Computed values

[r²SCAN] zinc-blende gallium monoarsenide, B(Ga)-As(Ga), q = +2: Bader charge of As (one atom 4.3 Å from the defect's centre) = -0.42 e, Bader charge of Ga (mean over 2 atoms 4.4 Å from the defect's centre) = 0.67 e, Bader charge of Ga (mean over 2 atoms 5.2 Å from the defect's centre) = 0.67 e, Bader charge of Ga (one atom 5.9 Å from the defect's centre) = 0.67 e
[r²SCAN] CuAu-I ordered InGaAs2 (P-4m2), Si on In's site next to a vacancy of Ga, In and Ga in alternate (001) planes (the real alloy is mostly random), charge -2: Bader charge of As (one atom 1.2 Å from the defect's centre) = -0.61 e, Bader charge of As (one atom 3.0 Å from the defect's centre) = -0.52 e, Bader charge of As (one atom 3.1 Å from the defect's centre) = -0.75 e, Bader charge of As (one atom 3.2 Å from the defect's centre, the lower in value of 2 sorts there) = -0.75 e, Bader charge of As (one atom 3.2 Å from the defect's centre, the higher in value of 2 sorts there) = -0.53 e, Bader charge of In (one atom 3.4 Å from the defect's centre) = 0.69 e